Calculated properties

We ran r2SCAN+rVV10 on the reaction O-H* + AlHMe2 → O-AlMe2* + H2 (AlHMe2 = hydridodimethylaluminium) on methyl-terminated amorphous SiO2 with residual OH (2.8 Si-CH3 and 1.4 OH per nm²), a model of SiOCH (1.45 nm² cell) (remark: one patch of a glass that a learned potential made; the slab may have a lower form) and found that its interatomic distance across the newly formed Al–O bond in the relaxed product is 1.71 Å.